According to rev-vdW-DF2, the band of the O-H stretch of weakly hydrogen-bonded OH bonded to Si (the higher in wavenumber of 2 such; 2 modes per cell) at the reacting site before the step O-H* + SiMe3(NC4H8) → O-SiMe2(NC4H8)* + CH4 on α-cristobalite SiO2(101) with 4.9 single silanols per nm² (1.6 nm² cell) (remark: not checked against measurements) has an infrared intensity (per cell, field normal to the surface) of 5.5 km/mol.